Simulation summary

monoclinic hafnium(IV) oxide (space group P21/c), Ru interstitial, charge +3, spin 1/2, about Ci symmetry, nucleus: Ru with 6 O at 1.98 to 2.18 Å and 2 Hf at 2.58 Å, part of the defect and with the most spin by HSE06 -> N↑ − N↓ in the atom's Voronoi cell 0.797 electrons, s-orbital spin population in the atom's PAW sphere 0.003 electrons, site-projected net spin of p character (PAW sphere) 0.003 electrons, d-orbital spin population in the atom's PAW sphere 0.774 electrons
zinc blende cadmium(II) telluride, substitutional Zn impurity at the Cd site, charge state q = 0 by r2SCAN (remark: a lower structure may have been missed; this charge state may not be the stable one) -> Zn off-site displacement Δr 0.01 Å
beta-trisilicon tetranitride, Si on the N site neighboring a substitutional Ge impurity at the Si site, charge +3, Cs symmetry, local vibrational mode: the 2nd highest of 4, mostly of atoms other than the defect's Si, in a phonon gap by PBEsol at r2SCAN's lattice (remark: its lab check passed, but had no case like this) -> harmonic wavenumber 795 cm-1
cubic boron monoarsenide (space group F-43m), substitutional N impurity at the As site by HSE06 (remark: a charge may not be stable) -> (1-/0) CTL above the VBM 1.77 eV, (1-/0) CTL below the CBM 0.06 eV
amorphous InGaZnO4 (cooled at 270 K/ps), O atom (bonded to 2 In and 2 Ga at 1.89 to 2.21 Å), defect-free, quenched sample 4 by HSE06 on r2SCAN geometries (remark: such values missed their lab check; a learned potential made the glass) -> ¹⁷O QCC (C_Q) -1.05 MHz
CH2C(CH2)CHO(a) → CH2C(CH2)CO(a) + H(a) on the Ru(0001) facet by r2SCAN+rVV10//rev-vdW-DF2 (remark: not checked against measurements) -> reaction energy with each species adsorbed separately -0.25 eV
BO* → B* + O* on Si-terminated TaSi2(10-12) by r2SCAN+rVV10//rev-vdW-DF2 (remark: not checked against measurements; the surface itself rearranges) -> reaction energy with each species adsorbed separately -0.66 eV
the gas-phase ion-pair formation e⁻ + W(OMe) → W⁺ + OCH3⁻ + e⁻ by r2SCAN-D4//ωB97X-D3(BJ) (remark: not checked against measurements; a ground state's spin is unsure) -> Eth (thermochemical, 0 K) 10.02 eV
molybdenum mononitride (space group Pnma), Mo vacancy (V_{Mo}) diffusion, self-diffusion, axes b < c < a, rich limits set by the pure elements or spontaneous vacancies, ignoring other compounds by optB86b-vdW on r2SCAN geometries (remark: the same calculation in r2SCAN missed its lab check; the perfect host can distort, which makes this less sure; a lower path may be missing; diffusion in real samples may be far faster) -> activation energy of diffusion with equilibrium vacancies, Mo-rich 3.99 eV, activation energy of diffusion with equilibrium vacancies, N-rich 2.91 eV
4H-carborundum, substitutional Sn impurity at the Si site, at the 2b Wyckoff position with 4 C nearest neighbours, average distance 1.89 Å by HSE06 -> only stable charge state q 0.00 e
MoBe12 (space group I4/mmm), r2SCAN-optimized geometry by PBEsol -> ⟨vF⟩ 6.80 ×10⁵ m/s
ionization of [Au(OH)(H2O)] in water to its conjugate base [Au(OH)2]⁻ and H⁺ by PBE0-D3(BJ)/SMD//B3LYP-D4 with 12 explicit outer waters (remark: the same calculation in ωB97M-V/SMD missed its lab check; the method's mean absolute error on like measurements is 2.2 log units) -> pK_a at 25 °C 7.0
aqueous equilibrium [SiO(OH)3]⁻ + C6H5NO2 ⇌ [Si(C6H4NO2)(OH)4]⁻, ligand, in any protonation state: picolinate by PBE0-D3(BJ)/SMD//B3LYP-D4 with no outer waters (remark: not checked against measurements, and ωB97M-V/SMD's mean absolute error on binding constants is 8.1 log units) -> log_10 K (25 °C) -3.0
bare Mo(110) versus amorphous SiO2 with 4.1 OH per nm², initial uptake of HfCl4 after the inhibitor acetic acid (100 Pa; a full layer wherever it stays), precursor at 10 Pa by transition-state theory on r2SCAN+rVV10 (no better than guessing on published processes) (remark: this method missed its lab check on sticking probabilities; first steps on ideal surfaces, not a film's selectivity; one patch of a glass that a learned potential made; the limits are for a further step that takes 1 s or no time; the slab has a lower form; this approach missed its lab check on selectivity; uptake on SiO2 may be too low) -> lower limit of log10 of the uptake-rate ratio Mo(110)/SiO2 at 150 °C 0.0, upper limit of the log10 uptake-rate ratio Mo(110)/SiO2 at 150 °C 2.5
gas-phase dissociative electron attachment e⁻ + CHF2CF2CH2F → CH2FCF2⁻ (as loosely held pieces) + CHF2, parent molecule: 1,1,2,2,3-pentafluoropropane by ωB97M-V//ωB97X-D3(BJ) (remark: not checked against measurements) -> Eth (thermochemical, 0 K) 1.78 eV
SiMe3Cl adsorbed on bare TiN(111), ending in Ti, coverage 1.08 × 10¹⁴ cm⁻², molecular state by r2SCAN+rVV10 (remark: the slab's magnetism is unchecked; the slab's magnetism is probably much exaggerated; at best metastable, as a reacted form is lower in r2SCAN+rVV10) -> Bader charge on the adsorbate (net, positive for electron loss) -0.26 e, ΔWF on adsorption -1.85 eV, adsorbate spin magnetic moment from Hirshfeld partitioning (absolute value) 0.06 Bohr magnetons
N occupying the oxygen site in amorphous 5:1:3 In-Ga-Zn oxide, O site, original bond lengths Ga–O 1.92 Å, Zn–O 2.14 Å, In–O 2.26 and 2.28 Å by r2SCAN (remark: a learned potential made the glass; not checked against measurements, and a related check on crystals missed; a single hole may be bound too weakly; one site in one model) -> effective electron correlation energy (U) -0.42 eV
H3PO4-mediated Si–N bond hydrolysis in Si(NH2)3–NHSi(CH3)3 (SiCN cluster model) in water, second alternative to the lowest reaction path found, via an associative mechanism, 3 extra explicit waters, c(etchant) = 1 mol/L by ωB97M-V/SMD//B3LYP-D4 (remark: this method missed its lab check; ωB97M-V's Si-N barriers are far below those from measured etch rates) -> activation free energy at 25 °C (largest rise from the reactants or any earlier minimum) 91.9 kJ mol⁻¹
FeH(CO)2⁻ formation through loss of neutral CO in DEA to gaseous FeH(CO)3 by ωB97M-V//ωB97X-D3(BJ) (remark: not checked against measurements; the double hybrid and the other functionals disagree; spin-contaminated) -> Eth (thermochemical, 0 K) -0.18 eV
AlN(10-10), with one F on each top Al and one H on each top N, after adsorbing 6.5 HF per nm², 0.93 nm² cell by r2SCAN+rVV10 (remark: a rebuilt layer, which a real surface needn't reach) -> mean atoms-in-molecules (AIM) charge by Bader partitioning for added F with Al coordination number 2 -0.92 e, d_F-Al (avg.), added F bound to 2 Al 1.821 Å
the gas-phase reaction Al(CH3CH(CH3)O)(C2H5)2 → Al(CH3CH(CH3)O)(C2H5) + C2H5 by rev-vdW-DF2//PBE0-D3(BJ) (remark: not checked against measurements) -> molar reaction enthalpy at 298 K 294.9 kJ mol⁻¹
α-quartz SiO2 (space group P3221), Sn on Si's site next to interstitial O, charge -2 by r2SCAN (remark: such values missed their lab check) -> O 1s XPS binding energy shift from the pristine host (initial-state approximation, one atom 3.1 Å away from the defect center) -3.13 eV, initial-state O 1s core-level binding energy shift relative to pristine bulk for an atom 3.3 Å from the defect center (3rd highest value among 3 inequivalent site types at that distance) -2.28 eV, oxygen 1s initial-state chemical shift in binding energy, referenced to the perfect lattice, for the atom with the 2nd highest value among 3 distinct kinds lying 3.3 Å from the centre of the defect -1.95 eV, O 1s binding energy shift from the defect-free crystal in the initial-state approximation, for one atom 3.3 Å from the defect centre (highest value of 3 site types at this distance) -1.36 eV, O 1s XPS binding energy shift from the pristine host (initial-state approximation, one atom 3.7 Å away from the defect center) -2.49 eV, O 1s XPS binding energy shift from the pristine host (initial-state approximation, one atom 4.6 Å away from the defect center) -2.58 eV
gas-phase dissociation Me2NNH2 → (CH3)2NNH + H, parent molecule: 1,1-dimethylhydrazine by ωB97M-V//ωB97X-D3(BJ) (remark: not checked against measurements) -> ΔE_diss(0 K) 3.36 eV
an isolated pair of neutral Kr and Hf atoms, lowest electronic state found, relative to the separate atoms by scalar-relativistic Hartree-Fock (remark: not checked against measurements) -> interatomic potential at 0.8 Å 541.2 eV, interatomic potential at 0.9 Å 340.7 eV, interatomic potential at 1 Å 221.0 eV
the reaction MoCl5* + SiCl3* → MoCl4* + SiCl4* on Si-terminated Mo3Si(110) by r2SCAN+rVV10//rev-vdW-DF2 (remark: this method puts whole depositions too far uphill) -> reaction energy with each species adsorbed separately 0.82 eV
an isolated pair of neutral Li and Mg atoms, lowest electronic state found, spin-unrestricted by scalar-relativistic r2SCAN -> net number of unpaired electrons at 2 Å 1, net number of unpaired electrons at 2.2 Å 1, net number of unpaired electrons at 2.4 Å 1, net number of unpaired electrons at 2.6 Å 1
clean Cu(111), surface Cu atom (bonded to 9 Cu, and to Al of the adsorbate; level with the adsorbate-free surface's top heavy atom; one of 2 alike) beside intact adsorbed AlMe3, 1.14 nm⁻² coverage by RPBE ΔSCF on r2SCAN+rVV10 geometries (remark: its lab check passed, but had no case like this) -> Cu 2p3/2 core-level binding energy relative to EF (calibrated against one experimental peak) 932.74 eV, binding energy offset of the copper 2p3/2 photoemission peak from the substrate's own peak -0.07 eV
isolated slab with 5 metal-atom layers built from bulk P42/nmc ZrO2 in the (101) orientation, planes indexed using lattice constants 3.6, 3.6, 5.2 Å, after adsorption of 5 H2O on each face of the 45 Å² cell by PBEsol on r2SCAN+rVV10 geometries (remark: the same calculation in r2SCAN+rVV10 missed its lab check) -> surface formation energy (mean of both faces, relative to the crystal and free H2O at 0 K) -0.60 J/m², E_ads per H2O on the clean slab (negative if exothermic) -1.016 eV
bcc W(100) roughened by a half-monolayer strip of its own atoms between two straight steps, steps about 12.7 Å apart, 80 Å² surface cell by r2SCAN + Boltzmann transport (remark: this method missed its lab check; the bare face reconstructs in this cell) -> non-specularity 1 − p of electron scattering (0 if specular) 0.770, Δρ·d per surface, thick-film limit, averaged over current directions 14.97 μΩ cm nm, surface-scattering resistivity × thickness per surface of a thick film, for transport along the steps in the [001] direction 14.58 μΩ cm nm, product of film thickness and extra resistivity from each surface of a thick film, in the [010] direction across the step edges 15.37 μΩ cm nm
silyl-transfer reaction GeH4 + SiH4 → GeH3SiH3 + H2 in the gas phase by CCSD(T)//ωB97X-D3(BJ) (remark: not checked against measurements; its basis overbinds saddles with such heavy atoms, so the barrier is probably too low) -> singlet TS enthalpy relative to isolated reactants (T = 298 K) 299.8 kJ mol⁻¹
α-aluminum(III) oxide (space group R-3c), vacancy-mediated Zn diffusion on the Al sublattice, path: the lowest for long-range travel along one line, charge -4 by HSE06 (remark: the pair may not be bound; a rival form or path lies close; not checked against measurements) -> lowest eigenvalue of the saddle-point elastic dipole tensor relative to the orientation-averaged ground state (positive for lattice expansion) -0.1 eV, middle principal value of the elastic dipole difference between the transition state and the orientational average of the ground state, positive for expansion 4.6 eV, highest principal value of the activation elastic dipole tensor (saddle point minus orientation-averaged ground state, positive for expansion) 17.0 eV
cubic Y2O3 (space group Ia-3), Al on Y's site next to Si on Y's site, charge -1, C1 symmetry, local vibrational mode: the highest of 5 found about its light atoms by RPBE at r2SCAN's lattice (remark: its lab check passed, but had no case like this; the structure may be metastable in r2SCAN) -> harmonic wavenumber 689 cm-1